Calculated properties

NbTa2Mo (Fm-3m); r²SCAN-L; electronic density of states near the Fermi level (within about 0.2 eV) 1.152 states/eV per atom; average electron speed at the Fermi level 5.625 10⁵ m/s
α-rhombohedral B, +0.75% uniaxial strain along [11-20]; PBEsol; strain energy per atom 0.531 meV/atom; σ (uniaxial, tension positive) 3.128 GPa
Ba3La4O9 (R3); r2SCAN; static dielectric constant ε_0 28.9
Al7As3Sb4 (R3m); r2SCAN; direction-averaged hole mass m_h (harmonic mean) 0.285 m₀
L12 CrNi3 (Pm-3m); SCAN+rVV10; mean atomic volume 10.8 Å³ per atom
KGaSe2 (C2/c), +0.8% biaxial strain in the (001) plane; r²SCANh; calculated band-gap energy 3.52 eV
Cs2SbOCl5 (I4mm); DSH; calculated direct band gap 5.099 eV
Al2NP (Pmn21), -1% biaxial strain in the (001) plane; mBJ; calculated band-gap energy 1.09 eV